Computed values

compound; symmetry; theory; computed band gap [eV]; experiment
chalcostibite copper antimony disulphide; Pnma, no. 62; DD-r2SCANH; 1.45; band gap = 1.5 eV (direct, p-type)